| crystal | system | method | remark | segregation energy from a substitutional site in bulk Mo (negative if bound) [eV] |
|---|---|---|---|---|
| Cu at the Σ11 (332)[1-10] symmetric tilt grain boundary in bcc Mo | substituting for Mo 3.8 Å from the boundary plane, one solute atom per 0.93 nm² | r2SCAN | this method missed its lab check | -0.13 |
| Al at the Mo(110)/TiN(111) coincidence interface with N-terminated TiN | solute at the most compressed of the Mo sites, 0.98 nm² of interface per solute, matching 14:13 surface unit cells, rotated 0.8°, TiN at 0.2% and -2.7% strain | r2SCAN | not checked against measurements; an idealized interface, with no sites tried inside the TiN | 0.38 |